Computed values

1. Ta4MoCN4 [Amm2]: r²SCAN+rVV10 formation energy -1.14 eV/atom
2. TlScTe<sub>2</sub> [No. 166]: r²SCAN+rVV10 magnetic moment 0.00 μB/atom
3. Cs2Sn2S5 [C2/c]: r²SCAN+rVV10 volume 29.5 Å³/atom
4. MoCrReB<sub>6</sub> [No. 156], no spin: DFT (r2SCAN) volume 8.7 Å³/atom
5. sulvanite-type Cu<sub>3</sub>NbS<sub>4</sub>: r²SCAN, on the structure from r²SCAN+rVV10 electronic permittivity in r2SCAN 6.29
6. TiNiZn [P63/mmc]: DFT (r2SCAN) density 7.23 g/cm³, energy above competing phases 69 meV/atom, cohesive energy 3.92 eV/atom, states at Fermi level 0.61 per eV per atom
7. LaTaN<sub>3</sub> [No. 47]: hybrid DFT (HSE06) calculated band gap 0.00 eV
8. Hg3CdTe4 [Amm2]: r²SCAN+rVV10 volume 36.6 Å³/atom
9. EuNb<sub>3</sub>S<sub>6</sub> [No. 182]: DFT (r2SCAN) formation energy -1.60 eV/atom
10. SrYNiCoO5 [P4mm]: DFT (r2SCAN) volume 12.0 Å³/atom
11. Hf<sub>2</sub>N [No. 164]: DFT (r2SCAN) magnetic moment 0.00 μB/atom
12. BaVS<sub>3</sub> [No. 14]: DFT (r2SCAN) largest atomic moment 1.25 μB, magnetisation 0.10 T, size of the spin polarisation at Fermi level 88 %, lead of parallel spins over the best other order 2 meV per magnetic atom
13. antiperovskite Rb3AuO [Pm-3m]: DFT (r2SCAN) shear modulus 10.4 GPa, Young's modulus 26 GPa
14. Rb2PtAs2S6 [P-3]: hybrid DFT (HSE06) calculated band gap 1.63 eV
15. MnC2O4·2H2O [C2/c, monoclinic]: r²SCAN+U+rVV10 density 2.45 g/cm³, energy above competing phases 49 meV/atom
16. Co<sub>7</sub>Mn<sub>2</sub>Se<sub>8</sub> [No. 119]: DFT (r2SCAN) magnetic moment 0.53 μB/atom
17. Ag<sub>2</sub>NiO<sub>2</sub> [No. 12]: DFT (r2SCAN) formation energy -0.61 eV/atom
18. CsKFe4O7 [F-43m]: r²SCAN+U magnetic moment 0.00 μB/atom
19. NiTa<sub>5</sub>S<sub>4</sub> [No. 39]: DFT (r2SCAN) formation energy -0.68 eV/atom
20. calcite-type SrCO3 [R-3c]: hybrid DFT (HSE06) calculated band gap 6.49 eV
21. MgSnF<sub>4</sub> [No. 156]: DFT-PBE calculated band gap 4.04 eV
22. Li<sub>4</sub>SiO<sub>4</sub> [No. 218]: PBE0 volume 8.9 Å³/atom
23. CrMnAs<sub>2</sub> [No. 164]: DFT (r2SCAN) density 6.13 g/cm³, cohesive energy 3.54 eV/atom, states at Fermi level 0.36 per eV per atom
24. Mn<sub>2</sub>RuPd<sub>4</sub>Pt<sub>5</sub> [No. 65]: DFT (r2SCAN) magnetic moment 1.15 μB/atom